* monoclinic HfO2 (P21/c), Sn on Hf's site next to interstitial N, charge +2, spin 1/2, about C1 symmetry, nucleus: Hf with 7 O at 2.02 to 2.26 Å and 1 N at 2.94 Å, 2.94 Å from the atom with the most spin: DFT-HSE06 (remark: the isotropic part lacks core polarization) ¹⁷⁷Hf HFC principal value A_ii (lowest in magnitude) 20.8 MHz, ¹⁷⁷Hf principal hyperfine coupling constant (middle by magnitude) 21.0 MHz, ¹⁷⁷Hf principal hyperfine coupling constant (largest in magnitude) 25.3 MHz
* one carbon atom introduced into the amorphous TiN structure, in one cell, at the highest saddle of the easiest endless path, with nearby atoms N 1.44, Ti 2.00, Ti 2.08, Ti 2.24, Ti 2.26, Ti 2.35 Å away, without zero-point energy: DFT-r2SCAN (remark: not checked against measurements; for H in metallic glasses such barriers are mostly above the measured ones; a learned potential made the glass) apparent activation energy of permeation per atom, diamond reference 3.28 eV
* product complex for the gas-phase silylation reaction MoOF4 + SiH2Cl2 → MoO(SiHCl2)F3 + HF, singlet: r2SCAN-D4//ωB97X-D3(BJ) (remark: not checked against measurements) enthalpy minus the summed enthalpies of the isolated reactants, all at 298 K 78.7 kJ/mol
* zinc-blende CdTe, point defect Te(i), net spin 0 μB at charge +2 and 1 μB at charge +1: DFT-HSE06 (remark: the same atoms are lower as another defect; one vibration describes it poorly; such values missed their lab check) 1D effective phonon energy ħΩ, charge +2, +2/+1 CCD 12 meV, S (q = +1, from the q = +2 geometry) 110, 1D effective phonon energy ħΩ, charge +1, +2/+1 CCD 12 meV